Computed values

Calculations on Cu diffusing along the (11$\bar{2}$3)[1$\bar{1}$00] STGB of hcp Ru with r2SCAN meta-GGA (remark: this method missed its lab check) yield an energy of the substitutional Cu above the most stable state of Cu there of 0.00 eV, an energy of the pair of substitutional Cu and a vacancy on Ru sites above the most stable state of Cu there of 1.57 eV and an energy of the Cu interstitial or interstitialcy above the most stable state of Cu there of 1.36 eV.